Simulation summary

At the optB86b-vdW level, an antiparallel bilayer of CdI2-type ZnBr2 on ZrS2 in AbC CbA stacking (site letters run upward, cations lowercase and anions uppercase, layers constrained to equal in-plane lattice constants) (remark: not checked against measurements) shows an electrostatic potential difference (vacuum above minus vacuum below) of 121.7 mV.

At the HSE06-D3(BJ) on r²SCAN+rVV10 geometries level, a parallel bilayer of H-WTe2 on SnS2 in AbC BcB stacking (site letters run upward, cations lowercase and anions uppercase, layers constrained to equal in-plane lattice constants) (remark: not checked against measurements; rough at this method's coarser settings) shows an electrostatic potential difference (vacuum above minus vacuum below) of 91.3 mV.

According to HSE06-D3(BJ) on r²SCAN+rVV10 geometries, a parallel bilayer of H-WTe2 on HfS2 in AbC AbA stacking (sites lettered from the bottom, anions in capitals, strained to a common lattice) (remark: not checked against measurements; rough, as the gap is nearly or fully closed) has an electrostatic potential difference (vacuum above minus vacuum below) of 92.6 mV.

According to optB86b-vdW, a bilayer of HfSSe (S-Hf-Se from the bottom) in AbC CbA stacking (stacking written from the bottom layer up, anion sites capitalized) (remark: not checked against measurements) has an electrostatic potential difference (vacuum above minus vacuum below) of -59.8 mV.